{"formula": "delta-titanium dihydride", "case": "N_H, 1 in 16", "xc": "r2SCAN", "unit-cell parameter a [Å]": 4.465, "average of the 4 shortest interatomic distances from the doping site [Å]": 1.916, "atomic volume change ΔΩ/Ω0 [%]": 3.838}
{"formula": "Al₂Zr₅C₃", "sg": "#12", "case": "Ti_Zr (site 3 of 3), 1 in 15", "xc": "r2SCAN", "D(E) averaged from about 0.4 eV below to about 0.4 eV above EF [states/eV per atom]": 0.311}